DFT results

* AsGaInSb (space group R3m), neutral antisite As on the Sb sublattice (AsSb), 28-atom simulation cell, with respect to the elemental phases: PET-MAD-S 1.6 (machine-learned potential) formation enthalpy -0.50 eV
* K₂NbO₆Ta (space group Pm), neutral missing O atom (VO) (site 5 of 5), 30-atom simulation cell, with respect to the elemental phases: PBEsol formation enthalpy 5.27 eV
* Zr5CN4 (space group R-3m), neutral C interstitial, 30-atom cell, from the pure elements: PBEsol formation enthalpy 4.35 eV
* fcc Cu, neutral C interstitial (Cᵢ), 27-atom simulation cell, with respect to the elemental phases: PET-OMAD-S (machine-learned potential) formation enthalpy 2.64 eV
* Ge₂HfO₈Zr (space group I4̄), neutral missing Ge atom (VGe) (site 2 of 2), 24-atom simulation cell, with respect to the elemental phases: SevenNet-0 (machine-learned potential) formation enthalpy 10.89 eV
* Zr5Al2C3 (space group C2/m), neutral C vacancy (site 1 of 2), 30-atom cell, from the pure elements: PET-OMat-S (machine-learned potential) formation enthalpy 2.37 eV
* quartz (O₂Si) (space group P3₁21), neutral missing O atom (VO), 27-atom simulation cell, O-rich chemical potentials: MACE-MPA-0 (machine-learned potential) formation enthalpy 6.00 eV
* wurtzite GaN (space group P6₃mc), neutral missing N atom (VN), 36-atom simulation cell, Ga-rich chemical potentials: PET-OMat-S+D3(BJ) (machine-learned potential) formation enthalpy 1.82 eV